Ir(111) (clean surface), ordered monolayer of the carboxylic acid C19H38O2 (R-COOH → RCOO* + ½ H2, R = octadecyl), packing density 4.49 molecules/nm², 2 per supercell by r2SCAN+rVV10 on rev-vdW-DF2 geometries (remark: not checked against measurements; a thicker slab probably binds a little more strongly) => reaction energy per molecule (from the uncoated surface and the gas, negative if favourable) -2.50 eV
c-silicon, Ag on a lattice site (Ag_Si), 1×10²⁰ cm⁻³ of defects in the +1 charge state, neglecting phonon-carrier scattering by r2SCAN + T-matrix and Boltzmann transport (remark: this method missed its lab check on dopants that give free carriers; rough, as its electronic state depends on the k-points; sensitive to a small gap between the defect's levels) => mean phonon-defect scattering rate from the mass change alone (1 THz) 0.25 ns⁻¹, mean phonon-defect scattering rate from the mass change alone (1.5 THz) 1.6 ns⁻¹, mean phonon-defect scattering rate from the mass change alone (2 THz) 8.4 ns⁻¹, mean phonon-defect scattering rate from the mass change alone (3 THz) 240 ns⁻¹, mean phonon-defect scattering rate from the mass change alone (4 THz) 93 ns⁻¹, mean phonon-defect scattering rate from the mass change alone (6 THz) 57 ns⁻¹
amorphous Al2O3 with 7.2×10¹⁴ OH/cm², reaction O-H* + Ru(tmm)(CO)3 → O-Ru(CO)3(tmm·H)* (Ru(tmm)(CO)3 = tricarbonyl(trimethylenemethane)ruthenium) at a full inhibitor layer of acetic acid (bound by AcOH + OH* → C2H3O2* + H2O; 5.4 per nm²), A = 1.11 nm², P = 10 Pa by transition-state theory on optB88-vdW//r2SCAN+rVV10 (remark: not checked against measurements; a surface atom is drawn up, over an unknown barrier; from a constrained structure, not a true saddle; one patch of a glass that a learned potential made; the reference layer relaxed to a lower form; the slab has a lower form; with estimated vibrations) => log10 of the rate constant of the reaction from the adsorbed state in s⁻¹ (250 °C) -25.1
PSG with a cation fraction P/(P + Si) of 1/9 (model Si32P4O74), one CH4 molecule by r2SCAN+rVV10 (remark: not checked against measurements; the glass is a bond-switching model; in some cells the gas only turns or shifts at the saddle, or counted from a lower form of the glass, or one of the path's saddles is unconfirmed, so the barrier may be too low) => barrier to permeation (highest point of the easiest path through the glass, relative to the free gas, median over 5 cells) 1.24 eV, barrier to permeation with zero-point energy (highest point of the easiest path through the glass, relative to the free gas, median over 5 cells) 1.34 eV, barrier to diffusion (highest point of the easiest path through the glass, relative to the lowest site, median over 5 cells) 1.55 eV, barrier to diffusion with zero-point energy (highest point of the easiest path through the glass, relative to the lowest site, median over 5 cells) 1.58 eV
bare (110) face of tungsten, HfCl4 adsorbed on a full inhibitor layer of pentanenitrile (bound by BuCN → C5H8N* + ½ H2; 2.7 per nm²), less one molecule per cell,, cell footprint 1.48 nm² by transition-state theory on rev-vdW-DF2//r2SCAN+rVV10 (remark: not checked against measurements; with estimated vibrations) => Arrhenius activation energy of molecular desorption (250 °C) 2.09 eV, log10 of the rate constant of molecular desorption in s⁻¹ (150 °C) -6.6, log10 of the rate constant of molecular desorption in s⁻¹ (250 °C) -1.8, log10 of the rate constant of molecular desorption in s⁻¹ (350 °C) 1.4
CH2CNCH2(ads) → CH2CNCH(ads) + H(ads) on Al-terminated RuAl(100) by optB88-vdW//rev-vdW-DF2 (remark: not checked against measurements) => reaction energy (each species adsorbed separately) 0.93 eV
HfO2:Sr (Pca2₁, 6.25% cation-site substitution, 3.12% of O sites vacant for charge balance), fully relaxed, single Hf30Sr2O62 SQS by r2SCAN+rVV10 => volume per cation site 33.62 Å³, mean polar displacement of the anions from their fluorite sites 0.279 Å
an extra Ti atom in amorphous W2C, relaxed from the largest voids, mean over sites by r2SCAN (remark: not checked against measurements; a learned potential made the glass; the glass settled further at some sites) => solution energy (against bulk Ti) -0.90 eV
single In atom on freestanding 1T-HfS2 monolayer with one S vacancy in the top S layer, in its adsorbed configuration, reached from the upper face by r2SCAN+rVV10 => Bader charge of In 0.31 e, shortest In-S distance 3.02 Å, shortest In-Hf distance 3.54 Å
the reaction CNC(CH3)NC* → CNC(CH2)NC* + H* on Co/Si-terminated CoSi(100) by rev-vdW-DF2 (remark: not checked against measurements) => reaction energy (each species adsorbed separately) 0.23 eV
(100)-oriented orthorhombic Hf0.5Zr0.5O2 on amorphous Al2O3, model's 28 Al atoms bonded to four O in the amorphous Al2O3 in a stack by PBEsol on HSE06 geometries (remark: atoms' shifts narrowly missed their lab check; one small model of the interface; the alloy is an ordered stand-in; the frozen core made Al's shifts 12% off in test molecules) => mean initial-state Al 2p binding-energy shift (relative to the mean line inside the amorphous Al2O3) -0.02 eV, lowest initial-state Al 2p binding-energy shift (relative to the mean line inside the amorphous Al2O3) -0.65 eV, highest initial-state Al 2p binding-energy shift (relative to the mean line inside the amorphous Al2O3) 0.65 eV
gas-phase ion-pair formation e⁻ + HfI(NMe2) → HfI⁺ + NMe2⁻ + e⁻ by r2SCAN-D4//ωB97X-D3(BJ) (remark: not checked against measurements) => thermochemical threshold energy at 0 K 10.39 eV